First-principles data

Ca$_2$PbCuF$_8$ [P$\bar{1}$] | r²SCAN | valence band effective density of states N$_v$ at 300 K 1e+20 cm⁻³ | VB1–VB2 splitting in the spin channel of the VBM 0.31 eV | separation of the valence-band edges of the two spin channels 0.01 eV